DFT results

PBEsol gives Cu substituting for Ni (Cu_Ni) in Al3Ni2Sc (space group P6_3/mmc) (1 in 16) a substitution energy of 0.9 eV.
r2SCAN+SOC predicts that neutral Pt on the Al site (Pt_Al) in AlPt6Sc (space group P4/mmm) (32-atom cell, from the pure elements) (remark: doubtful: it includes the strain energy of another functional's geometry) has a formation energy of 3.4 eV.